First-principles data

ordered Al₀.₅In₀.₅P₀.₂₅As₀.₂₅Sb₀.₅ (Cm), -1% uniaxial strain along [100] | r2SCAN+SOC | volume per atom 27.9 Å³/atom
RhAgRb₂F₆ (Fm3̄m) | DFT-PBEsol (remark: doubtful) | average high-frequency dielectric constant 3.604 | long-wavelength index of refraction (isotropic average) 1.899
BiGaK₂O₄ (P2/m) | HISS+SOC (remark: doubtful) | hole conductivity effective mass (directional harmonic mean) 0.956 m_0
BaCdCu (P-6m2) | DFT-PBEsol | K0 36 GPa
HfZr2SiC4 (P3m1) | DFT-r2SCAN | a 3.461 Å | lattice parameter c 11.44 Å | mass per unit volume 6.119 g/cm³ | average nearest-neighbor distance ⟨dNN⟩ 2.074 Å
RhCsSe₂ (P3̄m1) | DFT-r2SCAN | volume per atom 25.9 Å³/atom
Au₂Ti (I4/mmm), -1.2% biaxial strain in the (100) plane | DFT (LDA) | total magnetic moment per atom 0.06 μ_B/atom
ordered Cd₀.₅Zn₀.₅S (R3m), -0.8% uniaxial strain along [0001] | PBEsol on HSE06 bands+SOC | direction-averaged μe at 300 K 401.8 cm2/V·s | electron mobility μe in the loading direction at T = 300 K 419.3 cm2/V·s | mean transverse electron mobility (⊥ to the loading axis, 300 K) 393.0 cm2/V·s | one-third of the trace of the hole mobility tensor at 300 K 34.24 cm2/V·s | μh along the stress axis at 300 K 19.05 cm2/V·s | μp (⊥ stress, avg., 300 K) 41.84 cm2/V·s